Calculated properties

PBE0-D3(BJ)//ωB97X-D3(BJ) run on the gas-phase dissociative ionization e⁻ + ZrClBr → ZrBr + Cl⁺ + 2 e⁻ (remark: not checked against measurements; a ground state's spin is unsure) finished: 0 K thermochemical threshold energy = 18.23 eV
hybrid DFT (HSE06) run on gamma-TiCu (P4/nmm), r2SCAN structure finished: ⟨v_F⟩ = 5.35 ×10⁵ m/s
harmonic transition-state theory on optB88-vdW//rev-vdW-DF2 run on bond cleavage in HCOOH* yielding CHOH* and O* on the (0001) facet of Ru after preadsorption of 1.9 C5H4Et per nm², in-plane cell area 1.59 nm² (remark: the same calculation in rev-vdW-DF2 missed its lab check on clean surfaces' barriers; an adsorbed state may be short-lived) finished: log₁₀(k_−1/s⁻¹), reverse step, per site with θ = 1 for each reacting adsorbate, T = 300 °C = 2.5
r2SCAN with half a core hole run on amorphous InGaZnO4 quenched at 270 K/ps, mean spectrum of 8 random O atoms, quenched structure 1, no defects, broadening of 1 eV, energy axis shifted so the ZnO peak matches experiment (remark: not checked against measurements; a learned potential made the glass) finished: oxygen K-shell absorption cross-section σ at the spectrum's only peak = 1.05 Mb
ωB97X-D3(BJ) run on gaseous Ge(OMe)4⁻, doublet, anion of: tetramethoxygermane finished: Ge partial atomic charge (Hirshfeld) = 0.39 e, min. Hirshfeld charge, single OCH3 ligand = -0.37 e, most positive Hirshfeld (stockholder) charge on a coordinated methoxy group = -0.32 e, unpaired spin population on germanium from Hirshfeld analysis = 0.53, min. Hirshfeld spin population of one OCH3 group = 0.04, highest sum of Hirshfeld atomic spin populations over one methoxido ligand = 0.20
DFT (r2SCAN) run on indium gallium oxide (amorphous, 1 In per 1 Ga), O atom (bonded to 3 In and 1 Ga; 3.30 Å from the defect) at an O vacancy holding one H (charge +1; as H on metal; the missing O was bonded to 1 In and 2 Ga; nearest metals Ga at 1.8 Å, Ga at 2.2 Å, In at 2.5 Å, Ga at 2.8 Å and In at 3.6 Å) (remark: such values missed their lab check; a learned potential made the glass) finished: C_Q (e²qQ/h) of ¹⁷O = 3.22 MHz, EFG tensor asymmetry = 0.69
PW6B95-D3(BJ)//ωB97X-D3(BJ) run on the gas-phase oxidative addition IrCp(CO) + HI → IrHCpI(CO) (remark: the same calculation in ωB97M-V missed its lab check on transition metals' reaction enthalpies; strong spin-orbit coupling is left out) finished: Δ_rH(298 K) = -280.5 kJ/mol
DFT (r2SCAN) run on Cu (Fm-3m), Ta migration by the vacancy mechanism, path: the lowest for long-range travel, on Cu's site, paired with a vacancy of Cu (remark: a rival form or path lies close; the same calculation in PBEsol missed its lab check) finished: lowest principal component of the activation elastic dipole tensor, transition state minus the orientation average of the ground state (positive if the crystal expands) = -6.3 eV, middle eigenvalue of ΔP = P_saddle − ⟨P_ground state⟩, with ⟨ ⟩ the average over orientations (positive for lattice expansion) = 0.3 eV, largest eigenvalue of ΔP_ij = P_ij(saddle) − ⟨P_ij(ground state)⟩ averaged over orientations (positive for lattice expansion) = 4.6 eV
scalar-relativistic r2SCAN run on isolated neutral N–Cu atom pair, lowest state found, a positive value means Cu is the positive end of the dipole finished: dipole moment function μ(R) at R = 0.4 Å = -0.26 D, dipole moment function μ(R) at R = 0.45 Å = -1.62 D, dipole moment function μ(R) at R = 0.5 Å = -2.24 D, dipole moment function μ(R) at R = 0.6 Å = -2.63 D, dipole moment function μ(R) at R = 0.7 Å = -2.57 D, dipole moment function μ(R) at R = 0.8 Å = -0.18 D
ωB97M-V/SMD//B3LYP-D4 with 12 explicit outer waters and a learned potential's vibrations run on the aqueous conversion of [TiOCl2(OH)2(H2O)]²⁻ (octahedral, singlet) to [TiOCl2(OH)2]²⁻ (trigonal bipyramidal, singlet), balanced by liquid water (remark: not checked against measurements; unsure by about 10 kJ/mol; a species often fell apart among outer waters) finished: standard Gibbs free energy change at 25 °C = 8.0 kJ/mol
transition-state theory on ωB97M-V//r2SCAN+rVV10 run on amorphous SiO2 with 4.1 OH per nm², tetrakis(tert-butoxo)hafnium adsorbed on a full inhibitor layer of acetic acid (bound by AcOH + OH* → C2H3O2* + H2O; 3.4 per nm²), less one molecule per cell,, 1.45 nm² cell, gas at 10 Pa (remark: not checked against measurements; one patch of a glass that a learned potential made; the slab has a lower form; with estimated vibrations) finished: log10 θ_mol,eq (fractional, non-reactive) at 250 °C = -7.7
scalar-relativistic r2SCAN run on isolated neutral Si–Ag atom pair, lowest of the calculated electronic states finished: highest occupied molecular orbital (HOMO) energy at r = 1.1 Å = -5.32 eV, highest occupied molecular orbital (HOMO) energy at r = 1.2 Å = -5.10 eV, highest occupied molecular orbital (HOMO) energy at r = 1.3 Å = -4.96 eV, highest occupied molecular orbital (HOMO) energy at r = 1.4 Å = -4.87 eV, highest occupied molecular orbital (HOMO) energy at r = 1.5 Å = -4.80 eV, highest occupied molecular orbital (HOMO) energy at r = 1.6 Å = -4.66 eV
HSE06 on r2SCAN geometries run on gallium phosphide (F-43m), (111) intrinsic stacking fault, in a short simulation cell (remark: the same calculation in r2SCAN missed its lab check on alloys) finished: planar fault energy = 39.4 mJ/m²
DFT (LDA) run on tetragonal P42/nmc Hf0.5Zr0.5O2 with Sc substituting 6.25% of the cation sites and F substituting 3.12% of the anion sites, no applied stress, one SQS realization with cell contents Hf15Zr15Sc2O62F2 (remark: not checked against measurements; the cell is held, and may deform if free) finished: orientationally averaged ε_∞ = 5.31
PBEsol (partly with r2SCAN force constants) + T-matrix and Boltzmann transport run on diamond cubic Si (Fd-3m), Mn on Si's site, neutral, 3 unpaired electrons, 1e20 defects/cm³ (remark: the same calculation in r2SCAN missed its lab check; leaves out scattering by the defect's spin or reorientation; rough, as its electronic state depends on the k-points; rough, as an atom is too loosely held to be harmonic) finished: mean phonon scattering rate at 1 THz due solely to defect-induced IFC changes = 900 ns⁻¹, mean phonon scattering rate at 1.5 THz due solely to defect-induced IFC changes = 140 ns⁻¹, mean phonon scattering rate at 2 THz due solely to defect-induced IFC changes = 66 ns⁻¹, mean phonon scattering rate at 3 THz due solely to defect-induced IFC changes = 190 ns⁻¹, mean phonon scattering rate at 4 THz due solely to defect-induced IFC changes = 120 ns⁻¹, mean phonon scattering rate at 6 THz due solely to defect-induced IFC changes = 110 ns⁻¹
transition-state theory on r2SCAN+rVV10 (no better than guessing on published processes) run on clean W(110) vs. amorphous SiO2 with 4.1 OH/nm², initial uptake of (cyclopentadienyl)tris(dimethylamido)hafnium after the inhibitor butanal (100 Pa; a layer with a one-molecule gap in each cell wherever it stays), p_precursor = 10 Pa (remark: this method missed its lab check on sticking probabilities; first steps on ideal surfaces, not a film's selectivity; one patch of a glass that a learned potential made; the slab has a lower form; this approach missed its lab check on selectivity; uptake on W(110) may be too low) finished: log10 of the W(110)/SiO2 uptake rate ratio at 150 °C = -3.7, log10 of the W(110)/SiO2 uptake rate ratio at 250 °C = -5.1, log10 of the W(110)/SiO2 uptake rate ratio at 350 °C = -6.0
r2SCAN+rVV10 run on OH-terminated amorphous Al2O3 (7.2 OH nm⁻²), reaction PhSH → SPh* + H* (by S-H scission; PhSH = benzenethiol), A = 1.11 nm² per cell (remark: not checked against measurements; one patch of a glass that a learned potential made; the slab has a lower form) finished: ΔE, separated reactants → adsorbed products = -0.91 eV
transition-state theory on r2SCAN+rVV10 (no better than guessing on published processes) run on clean Cu(111) vs. SiOCH modelled as methylated a-SiO2 with 2.8 Si-CH3/nm² and 1.4 OH/nm², initial uptake of bis(cyclopentadienyl)ruthenium after the inhibitor bis(dimethylamino)dimethylsilane (100 Pa; a full layer wherever it stays), p_precursor = 10 Pa (remark: this method missed its lab check on sticking probabilities; first steps on ideal surfaces, not a film's selectivity; one patch of a glass that a learned potential made; the slab may have a lower form; this approach missed its lab check on selectivity; uptake on Cu(111) may be too high) finished: log10 of the Cu(111)/SiOCH uptake rate ratio at 150 °C = 24.7, log10 of the Cu(111)/SiOCH uptake rate ratio at 250 °C = 19.2, log10 of the Cu(111)/SiOCH uptake rate ratio at 350 °C = 15.5
r2SCAN+rVV10 run on monoclinic (P21/c) Hf0.5Zr0.5O2 with Er on 18.8% of the cation sites and compensating vacancies on 4.69% of the O sites, stress-free, one quasi-random Hf13Zr13Er6O61 cell finished: mean net Bader charge of Er = 2.21 e, mean net Bader charge of Hf = 2.72 e, mean net Bader charge of Zr = 2.66 e, mean net Bader charge of O = -1.36 e
ωB97X-D3(BJ) run on gaseous ScCl2(SH), name: dichloro(sulfanyl)scandium finished: distance from the scandium centre to a ligand chlorine atom = 2.277 Å, distance between Sc and S = 2.354 Å, Cl–Sc–Cl valence angle = 125 deg, smallest angle subtended at scandium by its chlorine and sulfur neighbours = 117 deg, maximum Cl-Sc-S angle = 118 deg
a collision-limit estimate on PBE0-D3(BJ) run on gas-phase reaction SeH(NHMe) → SeH + NHMe (remark: not checked against measurements) finished: upper bound on log10(k∞/s⁻¹) at 200 °C = -5.8, upper bound on log10(k∞/s⁻¹) at 300 °C = -1.7, upper bound on log10(k∞/s⁻¹) at 400 °C = 1.2
r2SCAN ΔSCF on r2SCAN+rVV10 geometries run on β-Si3N4(0001) surface with 6.0 NH2 and 6.0 NH groups per nm², C atom (in C2H7GaN; bonded to 2 H, C and Ga) of the adsorbed product of the step N-GaEt2* + NH3 → N-GaEt(NH2)* + C2H6 (earlier: GaEt3 binds at N-H and loses Et as C2H6), 0.67 nm⁻² coverage (remark: not checked against measurements; the product may have lower forms) finished: core-level C 1s binding-energy shift (relative to C bonded to 2 H, C and Ga in gaseous GaEt3) = -1.54 eV, initial-state part of the C 1s shift (relative to C bonded to 2 H, C and Ga in gaseous GaEt3) = -0.56 eV, final-state (screening) part of the C 1s shift (relative to C bonded to 2 H, C and Ga in gaseous GaEt3) = -0.98 eV
r2SCAN molecular dynamics run on HfO2, recoiling O atom, monoclinic baddeleyite structure, axes a < b < c, β = 99°, bonded to 4 Hf, 192-atom cell at 0 K, kicked about 3° off [010], 48° from pointing at a bonded neighbour, on a line that passes 0.4 Å from the O atom 2.7 Å ahead (remark: this method missed its lab check in oxides; may be off, as a trajectory didn't conserve energy well) finished: threshold displacement energy for any permanent damage = 23.7 eV, displacement threshold energy E_d for creating a Frenkel pair of any atom = 23.7 eV
transition-state theory on PBE0-D3(BJ) run on the gas-phase reaction Ni(dmamp)2 + NH3 → Ni(NH2)(dmamp) + Hdmamp, dmamp: 1-dimethylamino-2-methyl-2-propoxo (remark: not checked against measurements; the saddle lies below the separated products; a ground state's spin is unsure; the products need a change of spin; the barrier from the reactants' complex may be much higher) finished: base-10 logarithm of the per-molecule reaction rate in s⁻¹ at 200 °C and p(co-reactant) = 100 Pa = -4.4, base-10 logarithm of the per-molecule reaction rate in s⁻¹ at 300 °C and p(co-reactant) = 100 Pa = -3.2, base-10 logarithm of the per-molecule reaction rate in s⁻¹ at 400 °C and p(co-reactant) = 100 Pa = -2.3